DFT results

Within HSE06 hybrid DFT, TaLiNa2S4 (P-42m) (+1% uniaxial strain along [100]) (remark: without LO-TO splitting) is found to have a highest Γ-point phonon frequency of 444 cm^-1.